When Fe2 Hf1 P2 (No. 139) is calculated with DFT (r2SCAN), the NN Fe–P separation is 2.17 Å and the NN Hf–P separation is 2.85 Å.